{"formula": "Ta2WGe3Si3", "sg": "C2", "case": "(001) surface, 13.2 Å film", "xc": "r²SCAN", "DOS near EF (about ±0.2 eV) [states/eV per atom]": 0.483}
{"formula": "InSn5", "case": "(010)-oriented film, approximately 14 Å in thickness, {110}-oriented in the parent tetragonal frame, silicon in place of the outermost tin", "xc": "AM05", "DOS near EF (about ±0.2 eV) [states/eV per atom]": 0.462}
{"formula": "MgTiTa", "sg": "P4/nmm", "xc": "HSE06", "DOS near EF (about ±0.2 eV) [states/eV per atom]": 0.590}
{"formula": "trigonal Mo3Nb4V2", "sg": "P-3m1", "xc": "PBEsol", "DOS near EF (about ±0.2 eV) [states/eV per atom]": 1.000, "arithmetic mean of the Voigt and Reuss shear moduli [GPa]": 50.07, "aggregate Young's modulus Y (VRH) [GPa]": 139.4, "elastic constant C11 [GPa]": 273.8, "elastic constant C12 [GPa]": 180.7, "elastic constant C13 [GPa]": 185.5}
{"formula": "Sc4InBiN2", "sg": "P-6m2", "xc": "LDA", "DOS near EF (about ±0.2 eV) [states/eV per atom]": 0.503}
{"formula": "orthorhombic CHf4N", "sg": "Cmmm", "xc": "HSE06", "DOS near EF (about ±0.2 eV) [states/eV per atom]": 0.315}
{"formula": "tetragonal Ga3Zr5", "sg": "I4/mcm", "case": "(101) facet, 4.8-Å-thick slab", "xc": "PBEsol", "DOS near EF (about ±0.2 eV) [states/eV per atom]": 1.079}
{"formula": "CuZrP2", "sg": "P4/nmm", "case": "(100) surface, 3.6 Å film", "xc": "BLYP", "remark": "doubtful", "DOS near EF (about ±0.2 eV) [states/eV per atom]": 0.530}